First-principles data

## a shorted capacitor of polar (Pca21) HfO2 (001) between N-ended HfN(111) electrodes, 8 cation planes thick, rock-salt HfN strained to fit the film, abrupt single-domain model, polarization counted from cubic fluorite, at the interface that the polarization points toward
r²SCAN+rVV10 results
remark: not checked against measurements; the electrode is strained by up to 5.8%; an electrode reconstructed; the film reconstructed here
number of contacts per unit area between film O and electrode Hf atoms: 7.6 per nm²
min. contact length (film O to electrode Hf): 2.07 Å
average O–Hf contact length (O in the film, Hf in the electrode): 2.28 Å
number of contacts per unit area between film Hf and electrode N atoms: 7.6 per nm²
min. contact length (film Hf to electrode N): 2.11 Å
average Hf–N contact length (Hf in the film, N in the electrode): 2.14 Å